{"compound": "AlGaSb (Al content 37.5%)–AlAsSb (Sb content 93.75%) heterointerface, pseudomorphic on GaSb(001)", "method": "HSE06 + spin-orbit coupling", "electron barrier from the first layer into the second [eV]": 0.117, "hole barrier from the first layer into the second [eV]": 0.327, "computed first layer's gap [eV]": 1.058, "computed second layer's gap [eV]": 1.502}
{"compound": "GaSb/Al0.9375Ga0.0625Sb on GaSb(001)", "method": "HSE06 + spin-orbit coupling", "electron barrier from the first layer into the second [eV]": 0.414, "hole barrier from the first layer into the second [eV]": 0.420, "computed first layer's gap [eV]": 0.589, "computed second layer's gap [eV]": 1.423}